| crystal | space group | case | functional | work function Φ [eV] |
|---|---|---|---|---|
| tetragonal Al₄CuPt (1 0 0) | No. 97 | 6.0 Å film | revPBE | 4.13 |